Computed values

We ran CAM-B3LYP on tetragonal silver gallium telluride (AgGaTe2) (I-42d, no. 122) and found that its calculated smallest direct gap is 3.447 eV. In experiments on it, the band gap is 1.32 eV (chalcopyrite, 300 K).